With r²SCAN, we obtain for a Ba-for-Cs substitution in cubic MoKCs<sub>2</sub>F<sub>6</sub> [Fm-3m] (1 in 6) an a-axis length of 9.142 Å, an average of the 12 shortest interatomic distances from the doping site of 2.990 Å and a volume change per atom of -1.824 %.
Calculations on cubic Ru<sub>12</sub>W [Im-3] with r²SCAN yield an a-axis length of 7.174 Å.
Calculations on a C-for-P substitution (site 2 of 2) in monoclinic ordered NbAs<sub>0.5</sub>P<sub>0.5</sub> [C2] (1 in 9) with r²SCAN yield an a-axis length of 4.785 Å, a b of 11.59 Å, a c of 7.536 Å, an average of the 6 shortest interatomic distances from the doping site of 2.417 Å and a volume change per atom of -1.359 %.
With GGA-PBEsol, we obtain for CeCo12B6 [R-3m] an a-axis length of 9.311 Å and a c of 7.295 Å. Experimentally, it has a = 9.479 Å (SrNi12B6 type, 298 K).
Calculations on Ge substituting for Al in NiAl2O4 [Fd-3m] (1 in 16) with r²SCAN yield an a-axis length of 8.100 Å and an average of the 6 shortest interatomic distances from the doping site of 1.915 Å.
Calculations on Zn4STe3 [Amm2] with HSE06 yield an a-axis length of 4.224 Å, a b of 8.452 Å and a c of 11.93 Å.
Calculations on a Si-for-B substitution in hexagonal thallium(I) orthoborate [P6<sub>3</sub>/m] (1 in 4) with r²SCAN yield an a-axis length of 9.506 Å, a c of 3.703 Å, an average of the 3 shortest interatomic distances from the doping site of 1.581 Å and a volume change per atom of 3.264 %.
Calculations on a Ge-for-Te substitution in stannite SnCdCu<sub>2</sub>Te<sub>4</sub> (1 in 16) with r²SCAN yield an a-axis length of 6.208 Å, a c of 12.37 Å, an average of the 4 shortest interatomic distances from the doping site of 2.521 Å and a volume change per atom of -1.509 %.
Calculations on Bi substituting for Si in SiS2 [P21/c] (1 in 12) with r²SCAN+D3(BJ) yield an a-axis length of 6.327 Å, a b of 7.798 Å, a c of 5.950 Å, an average of the 4 shortest interatomic distances from the doping site of 2.585 Å and a volume change per atom of 4.060 %.
With r²SCAN, we obtain for a Zn-for-Al substitution in hexagonal AlAgZr [P6<sub>3</sub>/mmc] (1 in 12) an a-axis length of 4.557 Å, a c of 6.179 Å, an average of the 3 shortest interatomic distances from the doping site of 2.634 Å and a volume change per atom of -0.600 %.
With HSE06, we obtain for Bi3InSe6 [Cmc21] an a-axis length of 11.67 Å, a b of 14.51 Å, a c of 6.932 Å, a crystal density of 6.878 g/cm3, a mean NN distance of 2.710 Å and a min. internuclear distance of 2.553 Å.
With r²SCAN, we obtain for a Rh-for-Ta substitution in trigonal tantalum diboride [P-3m1] (1 in 18) an a-axis length of 3.094 Å, a c of 3.308 Å, an average of the 12 shortest interatomic distances from the doping site of 2.464 Å and a volume change per atom of 0.412 %.
Calculations on a S-for-O substitution (site 8 of 8) in monoclinic ordered Mg<sub>0.25</sub>Zn<sub>0.75</sub>WO<sub>4</sub> [P2] (1 in 32) with HSE06 yield an a-axis length of 6.777 Å, a b of 5.870 Å, a c of 6.896 Å, an average distance from the impurity site to its closest neighbour of 2.232 Å and a volume change per atom of 3.713 %.
With r²SCAN, we obtain for Bi substituting for Mo (site 2 of 2) in Zn3Mo2O9 [P21/m] (1 in 4) an a-axis length of 7.746 Å, a b of 7.117 Å, a c of 8.313 Å, an average of the 4 shortest interatomic distances from the doping site of 2.004 Å and a volume change per atom of -0.440 %.
Calculations on a Se-for-Te substitution (next to 4 Ba and 2 Ca) in monoclinic ordered Ba<sub>0.75</sub>Ca<sub>0.25</sub>Te [P2/c] (4.17% Se) with HSE06 yield an a-axis length of 8.421 Å, a b of 9.731 Å, a c of 8.415 Å, an average of the 6 shortest interatomic distances from the doping site of 3.324 Å and a volume change per atom of -0.673 %.
Calculations on tetragonal PdCa<sub>2</sub>H<sub>4</sub> [I4/mmm] with r²SCAN yield an a-axis length of 3.547 Å and a c of 13.83 Å.